Calculated properties

[HSE06+D3(BJ)] O vacancy near the a-Al2O3/monolayer-MoS2 interface, 3-coordinated site (all Al) in amorphous Al2O3, 1.5 Å away from interface 1 (remark: one site in one model; shallow levels aren't counted; includes a wider rearrangement of the stack; a lower structure may be missing): stable charge state across the band gap of monolayer MoS2 = 2 e